First-principles data

Within r²SCAN, Ga2InRuSc4 (space group R-3m) is found to have a real part ε1 of the complex permittivity for 633 nm light of 3.4 and an optical dielectric constant (imaginary part, 633 nm) of 16.

GaLaSn (space group Cc) was studied in r²SCAN, where its real part ε1 of the complex permittivity for 633 nm light equals 7.6 and its optical dielectric constant (imaginary part, 633 nm) equals 21.

In5LaSc4 (space group P4/mmm) was studied in r²SCAN, where its real part ε1 of the complex permittivity for 633 nm light equals -2.6 and its optical dielectric constant (imaginary part, 633 nm) equals 22.

CNSZr3 (space group P-3m1) was studied in r²SCAN, where its real part ε1 of the complex permittivity for 633 nm light equals -8.9 and its optical dielectric constant (imaginary part, 633 nm) equals 16.

Nb2NiRh (space group I4/mmm) was studied in r²SCAN, where its real part ε1 of the complex permittivity for 633 nm light equals -14 and its optical dielectric constant (imaginary part, 633 nm) equals 32.

Within r²SCAN, Ag3AlPd12 (space group P4/mmm) is found to have a real part ε1 of the complex permittivity for 633 nm light of -11 and an optical dielectric constant (imaginary part, 633 nm) of 17.

Au2Sr2Y (space group P4/mbm) was studied in r²SCAN, where its real part ε1 of the complex permittivity for 633 nm light equals -9.3 and its optical dielectric constant (imaginary part, 633 nm) equals 12.

CTiZr (space group C2/m) was studied in r²SCAN, where its real part ε1 of the complex permittivity for 633 nm light equals 0.06 and its optical dielectric constant (imaginary part, 633 nm) equals 13.

Within r2SCAN+U, EuPuF6 (space group R-3m) is found to have a real part ε1 of the complex permittivity for 633 nm light of 1.7 and an optical dielectric constant (imaginary part, 633 nm) of 0.27.

Within r²SCAN, Sr2Au4Ga3Ge (space group P-4m2) is found to have a real part ε1 of the complex permittivity for 633 nm light of -12 and an optical dielectric constant (imaginary part, 633 nm) of 17.

Within r2SCAN+rVV10, Ba2CuRh (space group P6_3/mmc) is found to have a real part ε1 of the complex permittivity for 633 nm light of 3.4 and an optical dielectric constant (imaginary part, 633 nm) of 12.

LaNPRu (space group P4/nmm) was studied in r²SCAN, where its real part ε1 of the complex permittivity for 633 nm light equals 9.7 and its optical dielectric constant (imaginary part, 633 nm) equals 7.1.

Within r²SCAN, Ta4Nb3Au2 (space group C2/m) is found to have a real part ε1 of the complex permittivity for 633 nm light of -5.0 and an optical dielectric constant (imaginary part, 633 nm) of 26.

GaRh2Ti (space group Fm-3m) was studied in r²SCAN, where its real part ε1 of the complex permittivity for 633 nm light equals 19 and its optical dielectric constant (imaginary part, 633 nm) equals 18.

AgAuZn2 (space group Cm) was studied in r²SCAN, where its real part ε1 of the complex permittivity for 633 nm light equals -16 and its optical dielectric constant (imaginary part, 633 nm) equals 14.

Within r²SCAN, La2Ir4ZnGa3 (space group P-4m2) is found to have a real part ε1 of the complex permittivity for 633 nm light of 1.4 and an optical dielectric constant (imaginary part, 633 nm) of 23.